Calculated properties

SnF4(001) surface, ligand transfer F* + SiCl3(CH3) → Cl* + SiFCl2(CH3), which hands Cl to a top Sn atom (originally bonded to 6 F), 1.65 nm² cell by r2SCAN+rVV10 → Bader charge of the reacting Sn atom at the transition state 2.76 e, Bader charge of the reacting F atom at the transition state -0.81 e, Bader charge of the reacting Si atom at the transition state 2.97 e, Bader charge of the reacting Cl atom at the transition state -0.56 e